CGeSi₂ (#156), (112̄0) surface plane, 3.4-Å-thick slab
functional: GGA-PBEsol
average distance from each atom to its closest neighbor: 1.921 Å
slab thickness d between the centres of the outermost atoms: 2.862 Å
minimum atomic pair distance r_min: 1.768 Å

InSb (P3m1), neutral In vacancy, 36-atom cell
functional: B3LYP
remark: doubtful
net spin magnetisation per cell: 1 μ_B